| Formula | Symmetry | Case | Method | Remark | Result |
|---|---|---|---|---|---|
| trigonal Nb3MoS7Se | P3m1, trigonal | +1.5% (0001) biaxial strain | GFN1-xTB (tight binding) | - | V/N 17.2 A^3/atom |
| trigonal GeBiGa3Te7 | P3m1, trigonal | -0.75% (0001) biaxial strain | DFT-PBEsol | doubtful: the average over energy may be far from the value at the Fermi level itself, and can even change the other way | electronic DOS in a window of about ±0.4 eV centered on the Fermi energy 0.334 states/eV per atom |
| cubic copper(II) selenide (CuSe) | F-43m, cubic | - | DFT-r2SCAN | - | bulk modulus 78 GPa |
| hexagonal Na2KTe3 | P-62m, hexagonal | - | SevenNet-l3i5 (machine-learned potential) | - | lowest optical phonon frequency at Γ (imaginary shown as negative) 26.94 cm-1 |
| orthorhombic KAgAlF5 | Pmmm, orthorhombic | sheared by +3.38% between the [001] and [100] axes | DFT-PBEsol | - | average nearest-neighbor distance 2.030 Å; minimum first-shell coordination distance d_min of K 2.746 Å; maximum first-shell bond length around potassium 2.982 Å |
| monoclinic Al5PAs4 | Cm, monoclinic | fixed Ga5PAs4 cell | DFT-PBE | - | theoretical energy gap 1.39 eV |
| Mn2HfTiO6 | R3 | +1% biaxial strain in the (0001) plane | DFT-HSE06 | - | theoretical minimum direct energy gap 2.907 eV; largest atomic spin magnetic moment 4.476 μB |
| tetragonal LaSc | P4/mmm, tetragonal | -1% (001) biaxial strain | optB88-vdW | without LO-TO splitting | highest-frequency Γ mode without LO–TO splitting 148 cm-1 |
| WHfS2Te2 | P-6m2 | on the lattice of WReS2Te2 | PBE+D3(BJ) | - | average nearest-neighbor distance 2.657 Å; average nearest-neighbor distance at the 6-coordinate Hf site 2.895 Å |
| orthorhombic PdNiZn2 | Pmmm, orthorhombic | - | optB88-vdW | - | lowest optical phonon frequency at Γ (imaginary shown as negative) 120.7 cm-1 |
| YScNb2O8 | P2 | -1.5% biaxial strain in the (001) plane | DFT-PBEsol | - | maximum first-shell bond length around yttrium 2.413 Å; strain component in the direction normal to (001) 0.950 % |
| tetragonal Ca2TiRuO6 | I4/m, tetragonal | - | MACE-MPA-0 (machine-learned potential) | - | E_form -2.61 eV/atom |
| tetragonal InGaN2 | P-4m2, tetragonal | - | PBE+D3(BJ) | - | V/N 13.5 A^3/atom |
| trigonal CoNiIn | P3m1, trigonal | +2% (0001) biaxial strain | DFT-PBEsol | - | strain component in the direction normal to (0001) -1.149 % |
| monoclinic Ta2WC3 | C2/m, monoclinic | - | DFT-PBEsol | - | V/N 10.7 A^3/atom |
| LaYO3 | P3m1 | -1.5% biaxial strain in the (10-10) plane | DFT-PBEsol | - | V/N 14.5 A^3/atom |